We ran PBEsol on PbZnSe2 [P6_3mc, #186] and found that its relative permittivity ε_r (electronic contribution, averaged over directions) is 8.766 and its long-wavelength index of refraction (isotropic average) is 2.961.

We ran r²SCAN on Cd2SnSiBi4 [I-4] and found that its density ρ is 6.980 g/cm^3, its mean nearest-neighbor separation is 2.780 Å, its a-axis lattice constant is 6.665 Å, its lattice parameter c is 12.93 Å and its mean bond length at the Cd site for 4-fold coordination is 2.906 Å.

When AgAlGeSeS3 [P1, #1] is calculated with PBEsol, the formation enthalpy is -0.55 eV atom⁻¹.

We ran LDA on InAl3NSb3 [R3m, #160] and found that its volume per atom is 24.7 Å³/atom.

We ran r²SCAN on ordered Sc0.5Ga0.25Al0.25N [P4/mmm, #123] (P = 4.5 GPa) and found that its volume per atom is 10.1 Å³/atom.

When SiC (silicon carbide) [P3m1, #156] (biaxial ε_∥ = +3%, (11-20) plane) is calculated with HSEsol, the lowest optical-branch frequency at the BZ center (negative for an imaginary mode) is 166.9 cm⁻¹.

We ran PET-OMAD-S+D3(BJ) (machine-learned potential) on TlMgInI2Br4 [C2, #5] and found that its bulk modulus K is 22 GPa.

We ran MACE-MPA-0 (machine-learned potential) on CdGaAsO [R3m, #160] and found that its Hill shear modulus is 15.36 GPa, its Hill-averaged Young's modulus is 42.94 GPa, its elastic modulus C11 is 92.97 GPa, its elastic modulus C12 is 52.84 GPa, its elastic modulus C13 is 53.72 GPa and its elastic modulus C33 is 131.6 GPa.

When Cu3GeN [Pm-3m, #221] is calculated with TM, the volume per atom is 12.2 Å³/atom.

We ran r²SCAN on Ba2CdO3 [P-3m1, #164] and found that its volume per atom is 18.1 Å³/atom.

We ran HSE06+D3 on Bi4Sb2S3 [P-3m1, #164] (biaxial ε_∥ = +1.5%, (0001) plane) and found that its volume per atom is 28.9 Å³/atom.

When CaZn2Si2 [I4/mmm, #139] is calculated with LDA (remark: without LO-TO splitting), the ω_max(Γ) is 471 cm⁻¹.

When Ag2RhCu [P4mm, #99] is calculated with PET-OMat-S (machine-learned potential) (remark: without LO-TO splitting), the ω_max(Γ) is 216 cm⁻¹.

When W2B (ditungsten boride) [I4/mcm, #140] (+4.5% [100] uniaxial strain, lateral dimensions fixed) is calculated with SCAN+rVV10, the electronic density of states near the Fermi level (within about 0.2 eV) is 0.536 states/eV per atom, the E_strain is 38.76 meV/atom and the longitudinal stress in uniaxial tension (+) or compression (−) is 21.84 GPa.

When Ru2CuAl3 [P4/mmm] is calculated with HSE06, the electronic density of states near the Fermi level (within about 0.4 eV) is 0.206 states/eV per atom.

When Zn2SeTe [R-3m] is calculated with PBEsol, the elastic modulus C13 is 50.91 GPa, the elastic modulus C33 is 118.3 GPa, the elastic modulus C44 is 35.23 GPa, the Poisson's ratio (Voigt–Reuss–Hill average) is 0.308, the speed of sound (longitudinal, polycrystalline) is 4.089 km/s and the speed of sound (shear waves, polycrystal) is 2.153 km/s.